Computed values

ωB97X-D3(BJ) predicts that gaseous RuBr2(CO)2⁺ (doublet, cation of: dibromodicarbonylruthenium) (remark: a ground state's spin is unsure) has a zero-point energy correction of 0.520 eV, a lowest harmonic vibrational frequency of 54 cm^-1 and a maximum harmonic wavenumber ν̃_max of 2288 cm^-1. RPBE//rev-vdW-DF2 gives the reaction Co(tmeda)Cl2* + SiH3* → Co(tmeda)Cl* + SiH3Cl* on Si-terminated CoSi2(111) (tmeda: tetramethylethylenediamine) (remark: only an estimate, as no saddle converged) a barrier height from the separately adsorbed reactants of 0.49 eV. transition-state theory on r2SCAN+rVV10 gives the reaction CoCp2 → Co(C5H5)* + C5H5* (CoCp2 = bis(cyclopentadienyl)cobalt) on pristine Ru(0001) (1.01 nm² cell, gas at 10 Pa) (remark: this method missed its lab check on sticking probabilities; a higher saddle may lie on the way; an unconfirmed saddle; with estimated vibrations) a log10 of the attempt frequency for reaction from the adsorbed state in s⁻¹ at 250 °C of 11.8 and a lg(k/s⁻¹) for the reaction starting from the adsorbed state, 250 °C of 8.3. HSE06 on r2SCAN+rVV10 geometries gives antipolar Pbca-HfO2 with 6.25% of the host cations replaced by tin (stress-free, one quasi-random Hf30Sn2O64 cell) (remark: not checked against measurements) an energy difference from the polar Pca2_1 phase, E − E(Pca2_1) of -11.1 meV per formula unit. HSE06 on r2SCAN geometries predicts that an O atom (bonded to 2 In, 1 Ga and 1 Zn; 2.87 Å from the defect) at interstitial H (charge -1; as H on metal; nearest metals Zn at 1.8 Å, In at 1.9 Å, Zn at 2.7 Å, Ga at 2.7 Å and In at 2.8 Å) in underdense amorphous InGaZnO4 of density 5.24 g/cm³ (remark: such values missed their lab check; a learned potential made the glass; usually not the lowest form at this charge; includes a lasting rearrangement of the glass) has a ¹⁷O NMR quadrupolar coupling parameter C_Q of 2.53 MHz. transition-state theory on optB88-vdW//r2SCAN+rVV10 predicts that butanethiol adsorbed on (101)-oriented α-cristobalite SiO2 capped with 4.9 NH2 per nm² of surface (1.63 nm² cell, gas at 10 Pa) (remark: not checked against measurements; the slab has a lower form; the surface is metastable, as it has a lower form) has a log10(equilibrium coverage) of the molecularly adsorbed species at 250 °C, as a fraction of sites and with reactions neglected of -6.1. DFT-PBEsol gives vacancy-compensated Mg-doped ZrO2 (monoclinic, P21/c) with 3.12% Mg on cation sites and 1.56% vacancies on O sites (clamped to the polar phase's (001) plane at -1% biaxial strain, in its own lowest orientation, one quasi-random Zr31MgO63 cell) (remark: not checked against measurements) a tr(ε^S)/3 (static, relative) of 19.5, an out-of-plane static permittivity at fixed strain, long axis along the film normal and twofold axis in plane of 16.6, an orientationally averaged ε∞ of 5.24, an ε_min^S (static, smallest principal value) of 16.4, an intermediate principal clamped static permittivity ε^S of 20.8 and a greatest principal value of the static relative permittivity tensor at zero strain change of 21.4. ωB97M-V//ωB97X-D3(BJ) predicts that dissociative electron capture by gaseous CoHCl2 to give CoHCl + Cl⁻ (remark: not checked against measurements) has a thermodynamic energy threshold E_thr at 0 K of -0.94 eV. DFT (LDA) gives polar orthorhombic (Pca21) HfO2 (clamped to the polar phase's (111) plane at +2% biaxial strain, in its own lowest orientation) (remark: not checked against measurements) a smallest pseudocubic lattice constant of 5.018 Å, an intermediate pseudocubic lattice constant of 5.029 Å and a longest edge of the pseudocubic cell of 5.229 Å. DFT-HSE06 predicts that the H–Al complex (H_i–Al_Si) in beta-trisilicon tetranitride (in its lowest form at each charge) (remark: the pair may not be bound; not checked against measurements) has a CTL (0/-2) referenced to the valence band edge, cell volume changed hydrostatically by -1.5% of 4.053 eV, a CTL (0/-2) referenced to the valence band edge, cell volume changed hydrostatically by +1.5% of 3.983 eV, a thermodynamic transition level ε(0/-2) relative to the valence band maximum under -2% biaxial strain in the (001) plane of 4.116 eV, a thermodynamic transition level ε(0/-2) relative to the valence band maximum under +2% biaxial strain in the (001) plane of 3.903 eV, a defect level E(0/-2) − Ev in the most stable orientation, uniaxially stressed along [100] to -1% strain of 4.021 eV and a defect level E(0/-2) − Ev in the most stable orientation, uniaxially stressed along [100] to +1% strain of 3.980 eV. r2SCAN+rVV10 gives the reaction H2(g) + Cl* → H* + HCl(g) (exchange with a surface group; the two bonds swap partners) at a surface Si atom on Si(111) surface covered with adsorbed chlorine (1.15 nm² cell) a R(H-Si) in the transition-state geometry, new bond of 1.66 Å, a R(H-Cl) in the transition-state geometry, new bond of 1.57 Å, a TS bond length of the H–H bond that is cleaved of 0.98 Å, a transition-state interatomic distance of the Si–Cl bond broken in the reaction of 2.59 Å and a minimum possible magnitude of the imaginary frequency at the saddle point of 864 cm^-1. r2SCAN+rVV10//rev-vdW-DF2 predicts that the reaction CH3C(O)CHC(CH2)O* → CH2C(O)CHC(CH2)O* + H* on Ni(111) (remark: not checked against measurements) has a reaction energy with each species adsorbed separately of -0.01 eV. LAK with a full core hole on r2SCAN geometries predicts that an O atom (of a hydroxyl; neighbours In at 2.13 Å (which has 6 O), Ga at 2.20 Å (5 O), In at 2.25 Å (5 O); H at 0.972 Å; 0.97 Å from the defect) at interstitial H (charge +1; as a hydroxyl; nearest metals In at 2.8 Å, Ga at 2.9 Å, In at 2.9 Å, In at 3.1 Å and In at 3.1 Å) in amorphous In-Ga-O with In:Ga = 3:1 (1 eV broadening, energy scale calibrated to ZnO's measured peak) (remark: not checked against measurements; a learned potential made the glass; includes a lasting rearrangement of the glass) has an O K-edge XAS peak cross-section (1st of 3 peaks) of 1.68 Mb, an O K-edge XAS peak cross-section (peak 2 of 3) of 0.83 Mb and an oxygen K-edge X-ray absorption cross section at peak 3 of 3 of 0.61 Mb. HSE06+rVV10 on r2SCAN+rVV10 geometries gives an Cr adatom on suspended graphene containing a divacancy (DV) (remark: not checked against measurements; leaving the opening costs more) an energy barrier for passing through the monolayer from the landing site of 0.43 eV. TASK on r2SCAN geometries predicts that Ge (Fd-3m) with Ga on 0.463% of the Ge sites (2.0×10²⁰ cm⁻³) (periodic array of neutral dopants, at the undoped r2SCAN lattice, no spin-orbit coupling, conduction band edge taken at L) (remark: not checked against measurements) has a Fermi level position below the valence band maximum of 0.167 eV and a Fermi level position below the conduction band minimum of 0.941 eV. RPBE gives a single Ru atom adsorbed on the Mo(110) surface at a biaxial tensile strain of 3% (remark: the same calculation in r2SCAN+rVV10 missed its lab check on metal adatoms) an adatom adsorption energy E_ads (gas-phase atom as zero, negative if bound) of -5.816 eV. r2SCAN + T-matrix and Boltzmann transport gives B at the Si position (BSi) in zinc-blende GeSi (ordered model, charge -1, no free-carrier scattering) (remark: this method missed its lab check on dopants that give free carriers; the real, disordered material conducts heat much less well) a κph (T = 300 K, n_def = 1 × 10¹⁷ cm⁻³) of 128 W/m·K, a phonon thermal conductivity at 300 K and a defect density of 1 × 10¹⁸ cm⁻³ of 127 W/m·K, a 300 K lattice thermal conductivity at a defect density of 1E19 cm-3 of 124 W/m·K, a κph (T = 300 K, N_def = 1 × 10²⁰ cm⁻³) of 102 W/m·K and a lattice thermal conductivity κL (300 K, 1e21 defects/cm³) of 57.6 W/m·K. a collision-limit estimate on r2SCAN-D4//PBE0-D3(BJ) gives the gas-phase reaction InBr3(NH3) → InBr3 + NH3 (remark: not checked against measurements) a log10 of the upper limit to the high-pressure-limit rate constant (s⁻¹) at 200 °C of 4.7, a log10 of the upper limit to the high-pressure-limit rate constant (s⁻¹) at 300 °C of 6.8 and a log10 of the upper limit to the high-pressure-limit rate constant (s⁻¹) at 400 °C of 8.3. DFT-r2SCAN gives a stack of pseudomorphic Si0.5Ge0.5 on Si(001) (interface 2) (remark: the same calculation in HSE06 missed its lab check) a valence band offset (VBM of Si0.5Ge0.5 less that of Si) of 0.48 eV. ωB97X-D3(BJ) predicts that the exchange reaction MoO2Br2(g) + SiH3N(CH3)2(g) → MoO2(N(CH3)2)Br(g) + SiH3Br(g) has an entropy of reaction at 298 K and 1 bar of -9.8 J/(mol K) and a vibrational zero-point term in ΔrH of -0.3 kJ/mol. DFT-PBEsol gives grain boundary diffusion of C along the Σ5 (310)[001] symmetric tilt grain boundary in fcc Rh (remark: the same calculation in r2SCAN missed its lab check) a relative energy of substitutional C, referenced to the most stable C state there of 1.60 eV and a relative stability of the C interstitial (energy above the lowest-energy C state there) of 0.00 eV. r2SCAN-D4//ωB97X-D3(BJ) predicts that gaseous TiBr⁺ (triplet, cation of: titanium monobromide) (remark: the singlet is spin-contaminated, so the true gap is probably about twice this; an electronic state is unsure) has an E(singlet) − E(triplet) of 0.50 eV. DFT-r2SCAN gives Cl solute at the CSL-matched Cu(111)‖Ti(0001) interface (most stable interstitial site, one solute atom per 0.66 nm², matched at 4:3 surface cells, rotated by 30°, Ti strained by -0.6% and -0.6%) (remark: not checked against measurements; an idealized interface, with no sites tried inside the Ti; a lower, rearranged form isn't counted) a ΔE_seg (bulk Cu substitutional reference, negative = exothermic segregation) of -0.18 eV. a collision-limit estimate on ωB97M(2)//PBE0-D3(BJ) gives the gas-phase reaction As(OH)3 → As(OH)2 + OH (remark: not checked against measurements) a log10 of the upper limit to the high-pressure-limit rate constant (s⁻¹) at 200 °C of -24.5, a log10 of the upper limit to the high-pressure-limit rate constant (s⁻¹) at 300 °C of -17.0 and a log10 of the upper limit to the high-pressure-limit rate constant (s⁻¹) at 400 °C of -11.8. r2SCAN ΔSCF on r2SCAN+rVV10 geometries predicts that an I atom (in ISi; bonded to Si) of reacted SiI4 (split into ISi (on Ru) and 3 × I (on Ru)) on clean (110)-oriented RuAl surface (coverage 1.00 per nm²) (remark: its lab check passed, but had no case like this; other products may be lower; a charge-transfer final state, so the main line may lie higher) has an I 3d5/2 core-level binding energy relative to EF (calibrated against one experimental peak) of 619.62 eV. PBE0-D4//rev-vdW-DF2 gives solid Ru(C5H4Me)2 (molecular crystal, space group P21/c, 4 formula units per primitive cell, hypothetical packing copied from the Fe analogue) (remark: the same calculation in rev-vdW-DF2 missed its lab check on differences between like compounds; melting and decomposition are ignored; this method overstates metal-organics' vapor pressures, on average over tenfold) a decadic logarithm of the saturation pressure p_sat in Pa at 25 °C of 1.6, a decadic logarithm of the saturation pressure p_sat in Pa at 75 °C of 3.6, a decadic logarithm of the saturation pressure p_sat in Pa at 125 °C of 5.1 and a temperature at which the vapour pressure of the solid reaches 1 Torr of 309 K. rev-vdW-DF2 predicts that solid C2H4Cl6Ge2 (SMILES [Cl][Ge]([Cl])([Cl])[CH2][CH2][Ge]([Cl])([Cl])[Cl]) (molecular crystal, space group P21/c, 2 formula units per primitive cell, hypothetical packing copied from the Si analogue) (remark: this method missed its lab check on differences between like compounds; probably too high, as the crystal has no thermal expansion or disorder) has a molar entropy of sublimation at T = 298 K and p = 1 bar of 207 J/(mol K). DFT-HSE06 gives Si on N's site in InAl7N8 (Cm) (an ordered alloy, on the 2a site with 4 Al neighbours at a mean 1.94 Å) (remark: not checked against measurements) a zero-phonon line (ZPL) for hole capture at q = -1 of 2.62 eV, an E_rel (h⁺ capture at q = -1) of 0.62 eV, an average phonon energy for hole capture in charge state -1 of 74 meV, a lower-bound Huang-Rhys factor for capture of a hole by the defect with charge -1 of 8.4, a ΔEb (classical, nonradiative hole capture, q = -1) of 1.62 eV and an emission peak energy for radiative hole capture in charge state -1 of 2.00 eV. DFT-r2SCAN gives an O atom (bonded to 1 Ga and 3 Zn; 3.26 Å from the defect) at an O vacancy (charge 0; the missing O was bonded to 1 In, 1 Ga and 2 Zn; nearest metals Ga at 1.7 Å, Zn at 1.9 Å, Zn at 2.0 Å, In at 2.9 Å and Ga at 3.2 Å) in amorphous In-Ga-Zn oxide (In:Ga:Zn = 4:2:3) (remark: not checked against measurements; a learned potential made the glass; with the core hole its sign may differ) a ΔEB(O 1s, initial state) with respect to the pristine-film O average of 0.28 eV and an initial-state O 1s core-level binding energy shift relative to the same atom in the defect-free structure of -0.19 eV. ωB97M-V//ωB97X-D3(BJ) gives the vapor-phase conversion of RhCl3 into RhH(NH2)Cl3 via NH3 oxidative addition (remark: this method missed its lab check on activation energies; a ground state's spin is unsure) an enthalpic barrier at 298 K from infinitely separated reactants along the triplet reaction path of 75.6 kJ/mol. scalar-relativistic r2SCAN predicts that a two-atom system of uncharged H and V in free space (lowest electronic state found) has an energy gap between the two lowest electronic configurations found at 1 Å of 0.73 eV, an energy gap between the two lowest electronic configurations found at 1.1 Å of 0.60 eV, an energy gap between the two lowest electronic configurations found at 1.2 Å of 0.50 eV and an energy gap between the two lowest electronic configurations found at 1.3 Å of 0.42 eV. r2SCAN with HSE06 band edges predicts that interstitial Zn (Zn_i) in silicon carbodiimide nitride (Si2CN4) (Aea2, No. 41) (remark: a lower state may be missing; a further charge may be stable) has a maximum stable charge state, q_max of 2 e and a lowest stable charge state of 0.00 e.